DFT results

Formula; Space group; System; Method; Remark; Result
cubic perovskite AlO3Y; -; -; DFT (r2SCAN); -; hole effective mass (harmonic mean over directions) 0.750 m0
In4S3Se3; P2/m; -; r2SCAN+D3(BJ); doubtful; hole effective mass (harmonic mean over directions) 0.747 m0
AlCu3In2O6; No. 12; -; DFT (PBE); doubtful; hole effective mass (harmonic mean over directions) 3.590 m0
MgZn4O5; Cm; -; DFT (PBE); -; hole effective mass (harmonic mean over directions) 0.544 m0
Cu2Cd3P10; R3m; +0.5% uniaxial strain along [1-100]; DFT (PBEsol); -; "hole effective mass (harmonic mean over directions) 0.312 m0; energy relative to the unstrained structure 0.173 meV atom⁻¹; uniaxial stress (+ tensile, − compressive) 0.631 GPa"
BrGeI2Rb; No. 8; uniaxially strained by +3.6% along [001], zero transverse strain; DFT (PBE); -; "hole effective mass (harmonic mean over directions) 0.359 m0; uniaxial stress (+ tensile, − compressive) 0.406 GPa"
ordered Ga0.5Al0.5As0.5P0.5; No. 6; uniaxial strain ∥ [010]: -1.5%; GLLB-SC; -; hole effective mass (harmonic mean over directions) 0.259 m0
Mg2S3Sn; No. 71; -; DFT (r2SCAN); -; hole effective mass (harmonic mean over directions) 0.239 m0
Tl2InI3; Cmmm; at 3 GPa; DFT (PBEsol); doubtful: the gap is so narrow that the bands may be inverted; hole effective mass (harmonic mean over directions) 0.229 m0
MoW3S8; Imm2; -; PBE+D3(BJ); -; hole effective mass (harmonic mean over directions) 0.661 m0
rutile-type Br2Ca; -; uniaxial strain ∥ [110]: +2%; DFT (PBE); -; "hole effective mass (harmonic mean over directions) 1.824 m0; energy relative to the unstrained structure 1.596 meV atom⁻¹; uniaxial stress (+ tensile, − compressive) 0.795 GPa"
Mg2TiSiO6; R3; -; RPBE; -; hole effective mass (harmonic mean over directions) 1.780 m0
InO6Sn2Ta; No. 123; -; vdW-DF-cx; -; hole effective mass (harmonic mean over directions) 0.677 m0
AlGaInN3; No. 9; -; DFT-LDA; doubtful; hole effective mass (harmonic mean over directions) 0.424 m0
ordered Ga0.5Al0.5N; No. 26; -; DFT (PBE); -; hole effective mass (harmonic mean over directions) 0.594 m0
ordered Ge0.5Sn0.5O; No. 74; -; AM05; doubtful; hole effective mass (harmonic mean over directions) 1.371 m0
ordered Cs0.5Rb0.5F; No. 123; -; AM05; doubtful; hole effective mass (harmonic mean over directions) 1.926 m0
ordered Hf0.5Zr0.25Ti0.25O2; No. 21; (001) biaxial strain, ε = +3%; rev-vdW-DF2; doubtful; hole effective mass (harmonic mean over directions) 1.852 m0
LiCrC2O6; R32; -; DFT-LDA; doubtful; hole effective mass (harmonic mean over directions) 7.227 m0
ordered Hf0.5Ti0.5I4; No. 3; -; DFT (PBE); -; hole effective mass (harmonic mean over directions) 0.578 m0
Li2TaNbO6; R3; +3% uniaxial strain along [1-100]; DFT (PBE); doubtful; hole effective mass (harmonic mean over directions) 1.998 m0
AlGa2N3; No. 71; uniaxial strain ∥ [001]: +0.5%; optB88-vdW; -; hole effective mass (harmonic mean over directions) 0.593 m0
Ga4Al2P3Sb3; P-4m2; -; GLLB-SC; -; hole effective mass (harmonic mean over directions) 0.150 m0
HgMg5Te6; No. 8; -; DFT (PBEsol); -; hole effective mass (harmonic mean over directions) 0.333 m0
LiInO2; P-6m2; -; WC; -; hole effective mass (harmonic mean over directions) 1.516 m0
nitratine (NNaO3); -; uniaxial strain ∥ [11-20]: -1%; DFT (PBEsol); doubtful; hole effective mass (harmonic mean over directions) 6.617 m0
ordered MoS0.75SeTe0.25; No. 8; uniaxial strain ∥ [010]: -0.8%; GFN1-xTB (tight binding); -; hole effective mass (harmonic mean over directions) 3.260 m0
Bi3GeSbSe7; No. 156; -; GLLB-SC; -; hole effective mass (harmonic mean over directions) 0.203 m0
GeSi3O8; P-4; +0.8% biaxial strain in the (001) plane; DFT (PBEsol); doubtful; hole effective mass (harmonic mean over directions) 5.001 m0
ordered Mg0.75Cd0.25O; No. 8; at 6 GPa; GLLB-SC; -; hole effective mass (harmonic mean over directions) 2.550 m0
alpha-quartz O2Si; No. 154; (0001) biaxial strain, ε = -1%; DFT (r2SCAN); doubtful: the differences between the cells may be largely numerical noise or rounding; hole effective mass (harmonic mean over directions) 3.304 m0
InGaAlP3; P3m1; -; TASK; -; hole effective mass (harmonic mean over directions) 0.307 m0